{"compound": "delafossite PdCoO2", "method": "r2SCAN+rVV10", "net spin moment [Bohr magnetons per atom]": 0.00}
{"compound": "Rb2TlSbI6", "space_group": "P-1", "method": "r2SCAN+rVV10", "net spin moment [Bohr magnetons per atom]": 0.00}